{"compound": "Pd3VS4", "space_group": "P-43m", "method": "r²SCAN", "CIELAB lightness": 63, "CIELAB a*": 2, "b* (CIELAB color)": 3, "CIELAB chroma C*": 3}
{"compound": "Y3Pt4Ga7", "space_group": "C2/m", "method": "r²SCAN", "CIELAB lightness": 82, "CIELAB a*": -1, "b* (CIELAB color)": 5, "CIELAB chroma C*": 5}
{"compound": "Ca6Ag5", "space_group": "Immm", "method": "r²SCAN", "CIELAB lightness": 85, "CIELAB a*": -1, "b* (CIELAB color)": 6, "CIELAB chroma C*": 6}
{"compound": "Zr2PtGe", "space_group": "P21/m", "method": "r²SCAN", "CIELAB lightness": 73, "CIELAB a*": 0.00, "b* (CIELAB color)": 2, "CIELAB chroma C*": 2}
{"compound": "ScIrGe", "space_group": "P-62m", "method": "r²SCAN", "CIELAB lightness": 71, "CIELAB a*": 8, "b* (CIELAB color)": 0.00, "CIELAB chroma C*": 8}
{"compound": "Sr4Rh2Zn3", "space_group": "C2/m", "method": "r²SCAN", "CIELAB lightness": 74, "CIELAB a*": -1, "b* (CIELAB color)": 4, "CIELAB chroma C*": 4}
{"compound": "La2Cu3GaAl4", "space_group": "P-4m2", "method": "r²SCAN", "CIELAB lightness": 78, "CIELAB a*": 2, "b* (CIELAB color)": -2, "CIELAB chroma C*": 3}
{"compound": "Pd5Zn2Sb", "space_group": "Fmm2", "method": "r²SCAN", "CIELAB lightness": 80, "CIELAB a*": 1, "b* (CIELAB color)": 4, "CIELAB chroma C*": 4}